At the r2SCAN level, MnFeZrGe2 (I-4m2) (at 6 GPa) shows a net magnetic moment μ of 1.0 μB/atom.